First-principles data

Crystal, Symmetry, System, Theory, Remark, Increase in thermal resistivity at room temperature [m K/kW]
beta-Si3N4, P63/m, "interstitial H, charge -1, no free-carrier scattering, 1e20 defects/cm³, averaged over directions", PBEsol (partly with r2SCAN force constants) + T-matrix and Boltzmann transport, the same calculation in r2SCAN missed its lab check on dopants that give free carriers; the defect's scattering is probably a little low; this method makes the pure crystal's conductivity far too high, 2.8